Computed values

Li2CoCuO4 [I-4m2] / PBEsol / formation energy per atom -1.30 eV per atom
hexagonal B2NP [P-6m2] / rev-vdW-DF2 / C13 3.04 GPa / C33 34.37 GPa / C44 10.60 GPa
monoclinic GaAlN2O8 [C2], +1.6% biaxial strain parallel to (001), zero out-of-plane strain / HSE06@PBE / calculated lowest direct band-gap energy E_dir 6.162 eV
rhombohedral YSc3InN5 [R3m] / r2SCAN / calculated lowest direct band-gap energy E_dir 1.693 eV
rhombohedral BiAl3O6 [R3] / PBEsol / orientationally averaged effective hole mass (harmonic average) 1.780 m₀
rhombohedral Zr5C2As3 [R-3m] / LDA / volume 16.3 Å³ per atom
GeSi2 [P3m1], -3% uniaxial strain along [0001] / GFN1-xTB (tight binding) / ΔE vs. the undeformed cell 8.488 meV/atom / stress along the uniaxial loading direction (positive for tension) -3.977 GPa
WMoO6 [Amm2], at 3 GPa / HSE06@PBE / calculated lowest direct band-gap energy E_dir 2.983 eV
hexagonal TaWS4 [P-6m2], +1% (0001) biaxial strain / rSCAN / calculated E_g 0.00 eV
rhombohedral Sc2Pt8GaSb [R3m], fixed Lu2Pt8GaSb cell / PBEsol / density of electronic states g(E) within roughly 0.4 eV on either side of the Fermi level 0.463 states/eV per atom
orthorhombic K7VSb4 [Pmn2_1] / PBE / magnetization M 0.00 μ_B/atom
tetragonal TaNbRu2 [P4/mmm], -0.8% (001) biaxial strain / PBEsol / strain component in the direction normal to (001) 0.983 %